Crystal  Method  Nearest-neighbor W-W distance (shortest) [Å]
Σ61 (11 1 0)[001] symmetric tilt grain boundary in bcc W  DFT (r2SCAN)  2.59